Computed values

r2SCAN run on AlGa4La (#63) finished: imaginary part of the dielectric constant due to interband transitions at 3 eV = 16, imaginary part of the dielectric constant due to interband transitions at 5 eV = 5.8
r2SCAN+U run on Ba4CrNb3O12 (Im-3m) finished: imaginary part of the dielectric constant due to interband transitions at 3 eV = 0.25, imaginary part of the dielectric constant due to interband transitions at 5 eV = 4.9